Computed values

monoclinic CdZnNb$_{2}$Se$_{7}$ (C2, #5); DFT (PBEsol) (remark: doubtful); mean electron effective mass 0.80 electron masses
orthorhombic Cd$_{3}$In (Immm, #71), -1.6% [100] uniaxial strain; DFT (PBEsol); volume 22 Å³ per atom
orthorhombic MgGeO$_{2}$ (Cmc2$_{1}$, #36), +1.5% [010] uniaxial strain; rev-vdW-DF2; lattice constant a 4.278 Å; lattice constant b 4.578 Å; lattice constant c 9.907 Å; density 4.414 g/cm³; mean distance to the nearest neighbour 1.942 Å; shortest distance from Ge to its first shell of neighbours 1.907 Å
SnSSe, free-standing 2D crystal; r2SCAN meta-GGA (remark: doubtful); ionization potential 6.3 eV
cubic Sr$_{2}$ZrTiO$_{6}$ (Fm$\bar{3}$m, #225), in the Ba$_{2}$ZrTiO$_{6}$ lattice; DFT (PBEsol); lowest optical phonon at the zone centre (negative if imaginary) -121.3 cm⁻¹; mean electronic relative permittivity 5.401; long-wavelength refractive index (mean over directions) 2.324; birefringence (extraordinary less ordinary index) 0.000
Ti7Cu3Al4 (P4mm), -3% biaxial strain in the (001) plane; DFT (PBE); net magnetic moment 0.0 μB per atom
1T-TiTe2 (P-3m1); DFT-LDA; density of states within about 0.2 eV of the Fermi level 0.470 states/eV per atom; mean Fermi velocity 4.631 10⁵ m/s; Drude plasma energy (mean over directions) 3.308 eV; Drude plasma energy (in the basal plane) 3.668 eV; resistivity times mean free path, ρλ (mean over directions) 21.99 10⁻¹⁶ Ω m²; resistivity times mean free path, ρλ (in the basal plane) 17.95 10⁻¹⁶ Ω m²
hexagonal Al$_{2}$PBr (P$\bar{6}$m2, #187), at a pressure of 4 GPa; rev-vdW-DF2; change in volume -9.826 %
monoclinic Ag$_{3}$Cu$_{5}$O$_{4}$ (Cm, #8), -1.5% (001) biaxial strain; DFT (PBEsol); calculated smallest direct gap 0.331 eV
Si-XII; DFT-LDA; shear modulus (Hill average) 66.59 GPa; Young's modulus (Hill average) 159.8 GPa; energy relative to the Cmcm structure 21.32 meV/atom; Poisson's ratio (Hill average) 0.200; Vickers hardness (empirical estimate) 10.05 GPa; longitudinal speed of sound in a polycrystal 8.173 km/s [observed: Si (Fd-3m): shear modulus = 64.1 GPa, longitudinal speed of sound = 9.04 km/s; Si (cubic, Fd-3m): Knoop hardness = 1150 kgf/mm², or 11.28 GPa (298 K); Si (diamond cubic, Fd-3m): Poisson's ratio = 0.28 (300 K, (100) orientation); Si (phase not stated): Young's modulus = 165 GPa (melt-infiltrated phase in SiC/SiC composite matrix, nanoindentation)]
orthorhombic Al$_{2}$B$_{2}$N$_{3}$As (Pmm2, #25), at a pressure of 6 GPa; rVV10; volume 12 Å³ per atom
tetragonal GaHF$_{2}$ (P4/mmm, #123); DFT (PBE) (remark: without LO-TO splitting); highest zone-center phonon frequency 1829 cm⁻¹
CaC2-type BaO$_{2}$, -1.6% (100) biaxial strain; PBE0@PBE; calculated smallest direct gap 4.573 eV
orthorhombic Ga$_{3}$AsSb$_{2}$ (Imm2, #44), +0.5% [010] uniaxial strain; BLYP; energy relative to the unstrained cell 0.153 meV/atom; uniaxial stress, positive in tension 0.345 GPa
trigonal CdHgSSe (P3m1, #156); vdW-DF-cx; elastic constant C44 9.57 GPa; Poisson's ratio (Hill average) 0.408; longitudinal speed of sound in a polycrystal 3.480 km/s; transverse speed of sound in a polycrystal 1.373 km/s; elastic Debye temperature 154.9 K
tetragonal Mn$_{2}$CoAu (P4/mmm, #123); DFT (PBEsol) (remark: not the ground state); volume 14 Å³ per atom